DFT results

When a top Hf atom (originally bonded to 6 F) carrying 1 CH3 (the surface has 1 F fewer) on HfF$_4$ surface with (100) orientation (periodic surface cell, 1.52 nm² in area) is calculated with r2SCAN+rVV10, the atoms-in-molecules (AIM) Bader charge of Hf is 2.78 e, the total Bader charge of the ligands is -0.48 e, the outward shift of the Hf atom is 0.02 Å, the bond length from the Hf atom to its nearest bonded surface atom is 2.01 Å and the residual coordination number of the Hf atom to the surface is 5.
When the technetium–cadmium neutral-atom pair in isolation (lowest electronic state found, unrestricted calculation) is calculated with scalar-relativistic r2SCAN, the 2M_S at R = 1.4 Å is 1, the 2M_S at R = 1.5 Å is 1, the 2M_S at R = 1.6 Å is 3, the 2M_S at R = 1.8 Å is 3, the 2M_S at R = 2 Å is 3 and the 2M_S at R = 2.2 Å is 5.